{"compound": "interfacial Cu in the Ir(111)/Si3N4(0001) coincidence interface (beta polymorph of Si3N4)", "system": "optimal segregation site, A = 1.60 nm² per solute, coincidence lattice of 25:3 surface meshes, azimuthal rotation 30°, Si3N4 strained by 3.2% and 3.2%", "method": "DFT (r2SCAN)", "remark": "an idealized interface, with no sites tried inside the Si3N4", "shortest Cu–Ir interatomic distance involving the solute [Å]": 2.55, "shortest Cu–N interatomic distance involving the solute [Å]": 3.09, "shortest Cu–Si interatomic distance involving the solute [Å]": 3.44, "Cu solute charge from Bader analysis [e]": 0.38, "magnetic moment of the Cu solute (Hirshfeld) [μ_B]": 0.00, "copper solute atomic volume from Voronoi analysis [Å³]": 16.2}
{"compound": "near-interfacial V_O in an amorphous HfO2/InGaZnO4 bilayer, both layers amorphous", "system": "0.7 Å into the amorphous HfO2 from interface 2, total charge +2, reaction: H in the O vacancy + H on a nearby anion → the vacancy + H2", "method": "r2SCAN + transition-state theory with a kT/h prefactor", "remark": "one path at one site in one model; the reactants have a lower arrangement; not checked against measurements", "base-10 logarithm of the zero-point-corrected forward rate in s⁻¹ at 125 °C": 9.6, "base-10 logarithm of the zero-point-corrected forward rate in s⁻¹ at 400 °C": 11.2}
{"compound": "β-Si3N4", "space_group": "P63/m", "system": "Sn on Si's site, neutral, 1e20 defects/cm³, averaged over directions", "method": "r2SCAN + T-matrix and Boltzmann transport", "remark": "this method missed its lab check; may not be converged in the phonon mesh; this method makes the pure crystal's conductivity far too high", "300 K lattice thermal conductivity with phonon MFPs boundary-limited to 20 nm [W/m-K]": 17.0, "300 K lattice thermal conductivity with phonon MFPs boundary-limited to 100 nm [W/m-K]": 29.8, "300 K lattice thermal conductivity with phonon MFPs boundary-limited to 1000 nm [W/m-K]": 44.3}
{"compound": "one F atom replacing one O atom in a-InGaZnO4 at a reduced density of 5.53 g/cm³", "system": "original local environment of the O site: 2 Zn at 2.07 and 2.17 Å, 2 In at 2.09 and 2.15 Å", "method": "DD-PBE0", "remark": "a learned potential made the glass; not checked against measurements; one site in one model", "energy change on filling the oxygen vacancy from ½F2 (charge 0 before and +1 after, Fermi level at the conduction band edge, negative if favourable) [eV]": -3.77, "energy change on filling the oxygen vacancy from ½F2 (charge +2 before and +1 after, Fermi level at the conduction band edge, negative if favourable) [eV]": -4.98}
{"compound": "free-standing wurtzite (P6_3mc) ZnO(10-10) slab with 6 cation layers", "system": "2×1 surface unit cell, area 34 Å², H2O adsorbed on both sides, 1 on each", "method": "LDA on r2SCAN+rVV10 geometries", "remark": "not checked against measurements", "excess energy over bulk wurtzite (space group P63mc) and isolated H2O at 0 K [meV per cation]": 71.6}
{"compound": "gas-phase dissociative electron attachment e⁻ + TiCl2(OMe)2 → TiCl(OMe)2 + Cl⁻", "method": "r2SCAN-D4//ωB97X-D3(BJ)", "remark": "not checked against measurements", "reaction threshold energy from thermochemistry at 0 K [eV]": 0.85}
{"compound": "polar-oriented GaN with SiO2 overlayers", "system": "Si atom (bonded to 4 O at 1.58 to 1.78 Å; 2.7 Å from the defect's centre; 2.5 Å into the amorphous SiO2 from the interface at the Ga face (0001) of GaN) at a Ga dangling bond (backed by three N) with added H (charge +2; 1.1 Å into the amorphous SiO2 from the interface at the Ga face (0001) of GaN) in a stack", "method": "HSE06 ΔSCF", "remark": "atoms' shifts narrowly missed their lab check; one small model of the interface; the passivant doesn't stay bonded at the defect; a bond of the stack has broken; the defect has rebonded away from its first site; the frozen core made Si's shifts 12% too large in test molecules", "defect-induced shift in the Si 2p binding energy of the same atom [eV]": 1.96}
{"compound": "free pair of neutral sulfur and thallium atoms", "system": "lowest state found, positive when the dipole vector (− to +) points toward Tl", "method": "scalar-relativistic r2SCAN", "dipole at 2.2 Å internuclear separation [D]": 3.56}